Computed values

At the DFT (PBEsol) level, Ba<sub>2</sub>CaNa<sub>3</sub>P<sub>2</sub>Sb (space group Amm2, No. 38) (remark: doubtful) shows an average electronic part of the relative permittivity of 9.265 and an isotropically averaged refractive index n(λ → ∞) of 3.044.
According to DFT (PBEsol), Li2YSbTeSe3 (space group Pm) has an average electronic part of the relative permittivity of 10.74 and an isotropically averaged refractive index n(λ → ∞) of 3.278.
At the DFT (PBEsol) level, AsBaCs<sub>2</sub>SbSr (space group Pmm2, No. 25) (remark: doubtful) shows an average electronic part of the relative permittivity of 6.717 and an isotropically averaged refractive index n(λ → ∞) of 2.592.
According to DFT (PBEsol), As<sub>3</sub>HgMgPSi<sub>2</sub> (space group P1, No. 1) (remark: doubtful) has an average electronic part of the relative permittivity of 13.07 and an isotropically averaged refractive index n(λ → ∞) of 3.616.
At the DFT (PBEsol) level, AcAgOSe (space group P4/nmm) (+1.5% biaxial strain in the (110) plane, other dimensions held) (remark: doubtful) shows an average electronic part of the relative permittivity of 7.507 and an isotropically averaged refractive index n(λ → ∞) of 2.740.
According to DFT (PBEsol), HfO<sub>9</sub>Sr<sub>3</sub>Ti<sub>2</sub> (space group P-3m1, No. 164) has an average electronic part of the relative permittivity of 5.567, an isotropically averaged refractive index n(λ → ∞) of 2.360 and a signed birefringence (n<sub>ε</sub> − n<sub>ω</sub>) of -0.005.
At the DFT (PBEsol) level, Be<sub>2</sub>Cd<sub>2</sub>Se<sub>3</sub>Te (space group Pm, No. 6) (remark: doubtful) shows an average electronic part of the relative permittivity of 7.595 and an isotropically averaged refractive index n(λ → ∞) of 2.756.
According to DFT (PBEsol), F<sub>6</sub>HfZn (space group R-3, No. 148) has an average electronic part of the relative permittivity of 2.206, an isotropically averaged refractive index n(λ → ∞) of 1.485 and a signed birefringence (n<sub>ε</sub> − n<sub>ω</sub>) of 0.001.